Simulation summary

According to HSE06, the Sr_{Mo} defect in 3R-moly disulfide in R3m, no. 160 has a distance from the Sr atom to its nearest neighbour, S (charge 0) of 2.69 Å, a displacement of the Sr atom from the lattice site (charge 0) of 0.13 Å, a distance from the Sr atom to its nearest neighbour, S (charge -1) of 2.69 Å, a displacement of the Sr atom from the lattice site (charge -1) of 0.06 Å, a distance from the Sr atom to its nearest neighbour, S (charge -2) of 2.68 Å and a displacement of the Sr atom from the lattice site (charge -2) of 0.03 Å.